First-principles data

Sn₂S₃Te, bismuth at the tin position (BiSn) (next to 4 S and 2 Te) in a sheet, 1 out of 12; r2SCAN; substitution energy 1.11 eV
Sc4BiTe3 [I4/mmm], In substituting for Bi, 1 in 4; PET-OMat-S (machine-learned potential); substitution energy 0.42 eV
Zr₂Sn₂PtS₁₀ [P3̄m1, no. 164], scandium at the zirconium position (ScZr), 1 out of 6; rVV10; substitution energy 0.30 eV
2H-TaSe2 [P63/mmc], Sn substituting for Ta, 1 in 8; PET-OMat-S (machine-learned potential) (remark: doubtful: it includes the strain energy of another functional's geometry); substitution energy 2.94 eV
zinc-blende ZnO, iron at the zinc position (FeZn), 1 out of 16; r2SCAN (remark: doubtful: the run may have ended in a false, metastable or unconverged electronic or spin state); substitution energy 0.98 eV
Mg₂SiO₄ [Cmc2₁, no. 36], copper at the magnesium position (CuMg) (4-fold site), 1 out of 20; r²SCAN-L (remark: doubtful: it includes the strain energy of another functional's geometry); substitution energy 4.52 eV
Ga₆N₃P₂As [Pm, no. 6], cadmium at the gallium position (CdGa) (site 4 of 6), 1 out of 12; HSE06; substitution energy 1.94 eV
Y₂Pd₅Si₂ [P4/mmm, no. 123], tin at the silicon position (SnSi), 1 out of 8; N12 (remark: doubtful: it includes the strain energy of another functional's geometry); substitution energy 1.31 eV
PdAu₉Ag₂ [P4/mmm, no. 123], zinc at the gold position (ZnAu) (site 3 of 4), 1 out of 36; r2SCAN; substitution energy -0.30 eV
Pd₁₃B₂ [P1̄, no. 2], cadmium at the palladium position (CdPd) (site 6 of 7), 1 out of 26; r²SCAN+SOC (remark: doubtful: it includes the strain energy of another functional's geometry); substitution energy -0.57 eV
Sc₂In₃AlN₆ [P31m, no. 157], phosphorus at the nitrogen position (PN) (next to 3 In and 1 Sc), 1 out of 18; PBEsol; substitution energy 1.55 eV
Zr₄Bi₂Sb [I4̄2d, no. 122], tin at the antimony position (SnSb), 1 out of 4; MS0 (remark: doubtful: it includes the strain energy of another functional's geometry); substitution energy 0.31 eV
UPt2Sn [P63/mmc], In substituting for Sn, 1 in 8; PBEsol; substitution energy 0.27 eV
Cu3AsS4 [P-43m], Ti substituting for Cu, 1 in 12; LDA (remark: doubtful: it includes the strain energy of another functional's geometry); substitution energy -2.10 eV
Sc₄Sb₃Se [Cmmm, no. 65], niobium at the antimony position (NbSb) (site 1 of 2), 1 out of 12; PET-MAD-S 1.6 (machine-learned potential); substitution energy 4.61 eV
Ba₂NiSbO₆ [Fm3̄m, no. 225], silicon at the antimony position (SiSb), 1 out of 4; r²SCAN+SOC; substitution energy -1.03 eV
TiNi₄Cu [F4̄3m, no. 216], hafnium at the titanium position (HfTi), 1 out of 4; HSE06; substitution energy -0.80 eV
Sc₁₀In₃Te₃ [P6̄2m, no. 189], tin at the indium position (SnIn), 1 out of 6; LDA (remark: doubtful: it includes the strain energy of another functional's geometry); substitution energy -0.68 eV
Ba₂MgBiO₆ [Fm3̄m, no. 225], calcium at the magnesium position (CaMg), 1 out of 4; MACE-MPA-0 (machine-learned potential); substitution energy -0.45 eV
IrGe₄ [P3₁21, no. 152], magnesium at the germanium position (MgGe) (site 2 of 3), 1 out of 24; r2SCAN; substitution energy 0.08 eV
La₂YNi [P4mm, no. 99], iron at the nickel position (FeNi), 1 out of 8; PBEsol; substitution energy 0.98 eV
MgGeSn2O6 [R3], Ga substituting for Sn (site 2 of 2), 1 in 8; MACE-MPA-0 (machine-learned potential); substitution energy -1.23 eV
Y₂C₂Se [P1̄, no. 2], oxygen at the carbon position (OC) (site 2 of 2), 1 out of 12; MACE-MPA-0 (machine-learned potential); substitution energy -2.64 eV
Pb₆S₅Se [P3̄m1, no. 164], tellurium at the sulfur position (TeS) (site 2 of 3), 1 out of 15; PBEsol; substitution energy 0.67 eV